First-principles data

Mn<sub>2</sub>Fe (I4/mmm) was studied in DFT (r2SCAN), where its absorptive part of the interband relative permittivity at 3 eV equals 18 and its absorptive part of the interband relative permittivity at 5 eV equals 7.7.

Within DFT (r2SCAN), Y<sub>2</sub>NiCuC (P4/mmm) is found to have an absorptive part of the interband relative permittivity at 0.5 eV of 36, an absorptive part of the interband relative permittivity at 0.75 eV of 26, an absorptive part of the interband relative permittivity at 1 eV of 20, an absorptive part of the interband relative permittivity at 1.25 eV of 16, an absorptive part of the interband relative permittivity at 1.5 eV of 13 and an absorptive part of the interband relative permittivity at 2 eV of 13.